[rev-vdW-DF2//r²SCAN+rVV10] H-covered Si(001)-2×1 with unrebonded SB steps, reaction SnH4(g) + H* → SnH3* + H2(g) (exchange with a surface group; the molecule's Sn atom gives one of its own H atoms to the leaving group, and takes the surface's) at a surface Si atom at a step's edge, 4.73 nm² cell (remark: not checked against measurements): adsorption energy before reaction (negative if bound) = -0.22 eV, reaction energy (from the separated reactants to the separated products) = -0.34 eV, reaction energy (from the separated reactants to the adsorbed products, before desorption) = -0.39 eV, desorption energy of the gaseous product = 0.05 eV
[rev-vdW-DF2//r²SCAN+rVV10] 2×1-reconstructed Ge(001), otherwise Cl-terminated, reaction AsH2C(CH3)3(g) → AsHC(CH3)3* + H* (dissociative adsorption) at the two atoms of one dimer (bare Ge and bare Ge), 2.56 nm² surface cell (remark: not checked against measurements): adsorption energy before reaction (negative if bound) = -1.67 eV, reaction energy (from the separated reactants to the product) = -1.54 eV
[rev-vdW-DF2//r²SCAN+rVV10] fluorinated cubic bixbyite In₂O₃(111) with F density 10.1 nm⁻², etch step *InF4 + HCl(g) → *InF4-Cl + H (on 1 F) (HCl splitting its H-Cl bond), 1.78 nm² surface cell (remark: not checked against measurements; the surface has many forms, and lower ones may exist): adsorption energy before reaction (negative if bound) = -0.37 eV
[ωB97M-V//r²SCAN+rVV10] clean GaAs (110), reaction Ga(CH3)3(g) → Ga(CH3)2* + CH3* (dissociative adsorption; Ga(CH3)2 goes to the N atom and CH3 to the Ga atom) at two bonded surface atoms (bare Ga and bare N), 1.35 nm² surface cell (remark: not checked against measurements; the adsorbed state is at another site): adsorption energy before reaction (negative if bound) = -0.96 eV
[r²SCAN+rVV10] (0001) surface of β-Si₃N₄ terminated by F (6.0 nm⁻²) and NH (6.0 nm⁻²), etch step (*N)2(*NH)SiF + HCl(g) → (*N)(*NH)SiClF + *NH (HCl breaking the Si-N back bond (to *N)), 1.50 nm² surface cell (remark: not checked against measurements): adsorption energy before reaction (negative if bound) = -0.27 eV, reaction energy (from the separated reactants to the product) = 1.35 eV, reaction energy (from the separated reactants to the product, at the best site found) = 0.52 eV
[RPBE//r²SCAN+rVV10] (101)-oriented SiO₂ in the alpha-cristobalite phase with 4.9 surface Cl atoms per nm², etch step (*O)SiCl3 + HCl(g) → *OH + SiCl4(g) (HCl breaking the last Si-O back bond; once the site has reacted with 2 HCl), 1.63 nm² surface cell (remark: not checked against measurements): adsorption energy before reaction (negative if bound) = 0.06 eV, reaction energy (from the separated reactants to the separated products) = -0.51 eV, reaction energy (from the separated reactants to the separated products, at the best site found) = -0.55 eV, reaction energy (from the separated reactants to the adsorbed products, before desorption) = -0.12 eV, desorption energy of the gaseous product = -0.39 eV
[rev-vdW-DF2//r²SCAN+rVV10] 2×1-reconstructed Ge(001), otherwise H-terminated, reaction SiH2Cl2(g) → SiH2Cl* + Cl* (dissociative adsorption; SiH2Cl goes to the Ge atom and Cl to the B atom) at the two atoms of one dimer (bare Ge and bare B), 2.56 nm² surface cell (remark: not checked against measurements): adsorption energy before reaction (negative if bound) = -0.34 eV
[HSE06-D3(BJ)//r²SCAN+rVV10] hydroxylated α-Al2O3(0001), with 15.3 bridging OH per nm², reaction O-H* + SiMe4 → O-SiMe3* + CH4 (first ligand exchange), 1.37 nm² cell (remark: not checked against measurements): adsorption energy before reaction (negative if bound) = -0.53 eV, reaction energy (from the separated reactants to the separated products) = 0.40 eV, reaction energy (from the separated reactants to the separated products, at the best site found) = -1.24 eV, reaction energy (from the separated reactants to the adsorbed products, before desorption) = 0.14 eV, desorption energy of the gaseous product = 0.25 eV
[HSE06-D3(BJ)//r²SCAN+rVV10] otherwise clean (110)-oriented InSb surface, reaction AsH3(g) + Cl* → AsH2* + HCl(g) (exchange with a surface group; the molecule's H atom bonds to the surface group's Cl atom, and the rest of the molecule stays on the surface) at a surface In atom, neighbouring Sb atom carrying H, lateral cell area 1.80 nm² (remark: not checked against measurements): adsorption energy before reaction (negative if bound) = -0.85 eV, reaction energy (from the separated reactants to the separated products) = 0.39 eV, reaction energy (from the separated reactants to the adsorbed products, before desorption) = 0.14 eV, desorption energy of the gaseous product = 0.24 eV
[RPBE//r²SCAN+rVV10] hydroxylated wurtzite ZnO(10-10), with 3.0 terminal OH, 3.0 bridging OH and 3.0 H2O per nm², reaction O-H* + Ti(OiPr)4 → O-Ti(OiPr)3* + iPrOH (first ligand exchange), 1.34 nm² cell (remark: not checked against measurements): adsorption energy before reaction (negative if bound) = 1.33 eV, reaction energy (from the separated reactants to the separated products) = 1.10 eV, reaction energy (from the separated reactants to the separated products, at the best site found) = 0.42 eV, reaction energy (from the separated reactants to the adsorbed products, before desorption) = 1.57 eV, desorption energy of the gaseous product = -0.48 eV
[r²SCAN+rVV10] otherwise clean GaAs(111)A with the 2×2 reconstruction, reaction AsH2C(CH3)3(g) + CH3* → AsHC(CH3)3* + CH4(g) (exchange with a surface group; the molecule's H atom bonds to the surface group's C atom, and the rest of the molecule stays on the surface) at a surface Ga atom, neighbouring As atom carrying H, lateral cell area 1.66 nm² (remark: not checked against measurements): adsorption energy before reaction (negative if bound) = -0.91 eV, reaction energy (from the separated reactants to the separated products) = -1.03 eV, reaction energy (from the separated reactants to the adsorbed products, before desorption) = -1.21 eV, desorption energy of the gaseous product = 0.18 eV
[rev-vdW-DF2//r²SCAN+rVV10] diamond(100)-(2×1), with one F on each dimer atom, etch step H(g) → H (on its neighbour C), with the surface's C-C parted (the first reaction of H• near the C-C back bond of (*C)2(*CF)CF), 1.01 nm² cell (remark: not checked against measurements): adsorption energy before reaction (negative if bound) = -0.04 eV, reaction energy (from the separated reactants to the product) = 0.56 eV
[rev-vdW-DF2//r²SCAN+rVV10] hydroxylated anatase TiO2(001), with 4.7 terminal OH per nm², reaction O-TiI3* + H2O → O-TiI2(OH)* + HI (co-reactant's ligand exchange; following O-H* + TiI4 → O-TiI3* + HI; the grafted Ti is bonded to one O and one OH of the surface), 1.28 nm² cell (remark: not checked against measurements): adsorption energy before reaction (negative if bound) = -0.82 eV, reaction energy (from the separated reactants to the separated products) = -0.01 eV, reaction energy (from the separated reactants to the separated products, at the best site found) = -0.27 eV, reaction energy (from the separated reactants to the adsorbed products, before desorption) = -0.07 eV, desorption energy of the gaseous product = 0.06 eV
[rev-vdW-DF2//r²SCAN+rVV10] amorphous ZrF4, ligand transfer F* + SiCl2(CH3)2 → Cl* + SiFCl(CH3)2, which hands Cl to a top Zr atom (originally bonded to 6 F), 1.39 nm² cell (remark: not checked against measurements; one site of one small amorphous model): adsorption energy before reaction (negative if bound) = -0.42 eV, reaction energy (from the separated reactants to the separated products) = -0.15 eV, reaction energy (from the separated reactants to the adsorbed products, before desorption) = -0.63 eV, desorption energy of the gaseous product = 0.48 eV
[rev-vdW-DF2//r²SCAN+rVV10] fluorinated m-HfO₂(-111) with 18.3 F/nm², ligand transfer F* + CCl4 → Cl* + CFCl3, which hands Cl to a top Hf atom (originally bonded to 5 F and 3 O), 1.31 nm² surface cell (remark: not checked against measurements; the starting site has a lower form; the surface is metastable, as it has a lower form): adsorption energy before reaction (negative if bound) = -0.35 eV, reaction energy (from the separated reactants to the adsorbed products, before desorption) = 0.66 eV, reaction energy (from the separated reactants to the separated products, in the surface's lowest form found) = 0.25 eV
[rev-vdW-DF2//r²SCAN+rVV10] InF₃(01-12) slab, ligand transfer F* + AlCl(CH3)2 → Cl* + AlF(CH3)2, which hands Cl to a top In atom (originally bonded to 6 F; already with 2 Cl in place of as many F), 1.17 nm² surface cell (remark: not checked against measurements): adsorption energy before reaction (negative if bound) = -2.02 eV